formula  case  theory  remark  stiffness coefficient C11 [GPa]  stiffness coefficient C22 [GPa]  stiffness coefficient C33 [GPa]  stiffness coefficient C23 [GPa]  stiffness coefficient C13 [GPa]  stiffness coefficient C12 [GPa]
Gd- and Ta-codoped o-ZrO2 (Pca2₁), Gd at 3.12% and Ta at 3.12% of the cation sublattice  stress-free, one Zr30GdTaO64 SQS, monodomain, 1 = long axis, 3 = polarization direction with fluorite as the nonpolar reference  hybrid DFT (HSE06)  not checked against measurements  337  398  389  129  96  130
Sc-doped, O-deficient Pca2_1 ZrO2 with Sc on 6.25% of cation sites and O vacancies on 1.56% (charge-compensating) plus 3.12% (uncompensated) of the O sites  stress-free, one Zr30Sc2O61 SQS, monodomain, 1 = long axis, 3 = polarization direction with fluorite as the nonpolar reference  hybrid DFT (HSE06)  not checked against measurements  331  379  376  127  101  131